{"compound": "ZnVO2", "space_group": "P3m1", "system": "temperature: 300", "method": "Boltzmann equation in PET-OMat, on a structure that the potential relaxed and DFT didn't", "share of the lattice thermal conductivity that is tunnelling between modes at 300 K by the Boltzmann equation in a learned potential [%]": 2.23, "share of the heat-carrying phonons' scattering that is by four-phonon collisions at 300 K by the Boltzmann equation in a learned potential [%]": 9.5, "free path beyond which half of the heat is carried at 300 K by the Boltzmann equation in a learned potential [nm]": 25.1, "lattice thermal conductivity along a at 300 K by the Boltzmann equation in a learned potential [W/(m K)]": 7.88, "lattice thermal conductivity along b at 300 K by the Boltzmann equation in a learned potential [W/(m K)]": 7.88, "lattice thermal conductivity along c at 300 K by the Boltzmann equation in a learned potential [W/(m K)]": 6.16}